Crystal, Space group, Case, Method, Remark, Result
ordered In0.5Ga0.5Sb, "P3m1, no. 156", -, LDA, -, lowest zone-centre optic mode frequency (negative when imaginary) 32.36 1/cm
Hf2ZrTiO8, C222, +1% biaxial strain in the (001) plane, PBEsol, -, lowest zone-centre optic mode frequency (negative when imaginary) 98.66 1/cm
tetragonal perovskite strontium hafnate, -, [100] axis strained uniaxially by +1.5%, PBE, -, "lowest zone-centre optic mode frequency (negative when imaginary) -86.69 1/cm; relative permittivity εr (electronic contribution, averaged over directions) 4.367; directionally averaged long-wavelength refractive index 2.090"
hcp Fe, P63/mmc, -, PET-OMAD-S (machine-learned potential), -, lowest zone-centre optic mode frequency (negative when imaginary) 246.9 1/cm
SnCd2GeO6, "R3, no. 146", -, MACE-MPA-0+D3(BJ) (machine-learned potential), -, lowest zone-centre optic mode frequency (negative when imaginary) 66.77 1/cm
ordered GaTe0.5Se0.5, "P63mc, no. 186", -1.5% equibiaxial strain in (0001), PET-MAD-S 1.6+D3(BJ) (machine-learned potential), -, lowest zone-centre optic mode frequency (negative when imaginary) 17.75 1/cm
AlGa2As3, P3m1, -, GFN1-xTB (tight binding), -, lowest zone-centre optic mode frequency (negative when imaginary) 43.60 1/cm
Zr7As4O8, "P-1, no. 2", -, SevenNet-l3i5 (machine-learned potential), doubtful: it relaxed to a cell whose proportions differ from the given one's by over 8%, lowest zone-centre optic mode frequency (negative when imaginary) 42.31 1/cm
ordered Hf0.25Ti0.75, "P4/mmm, no. 123", "[110], [001] shear strain component = +6.75%", BLYP, -, lowest zone-centre optic mode frequency (negative when imaginary) 84.58 1/cm
InYN2, "P4/mmm, no. 123", -, r2SCAN, -, lowest zone-centre optic mode frequency (negative when imaginary) 119.3 1/cm
GeSn2SSe2, "P3m1, no. 156", -, PET-OMAD-S (machine-learned potential), -, lowest zone-centre optic mode frequency (negative when imaginary) 41.56 1/cm
PdPtSeTe, Pmm2, -, SevenNet-0 (machine-learned potential), -, lowest zone-centre optic mode frequency (negative when imaginary) 53.41 1/cm
NiCoRu2, "P3m1, no. 156", -, PET-OMat-S (machine-learned potential), -, lowest zone-centre optic mode frequency (negative when imaginary) 121.9 1/cm
Sn2GeSe6, -, sheet, PBE, -, lowest zone-centre optic mode frequency (negative when imaginary) 56.14 1/cm
ordered AlSe0.5S0.5, "Pmn21, no. 31", -, PBE, -, "lowest zone-centre optic mode frequency (negative when imaginary) 62.50 1/cm; relative permittivity εr (electronic contribution, averaged over directions) 6.218"
lithium bismuthate, "P21/c, no. 14", -, PBEsol, -, lowest zone-centre optic mode frequency (negative when imaginary) 51.68 1/cm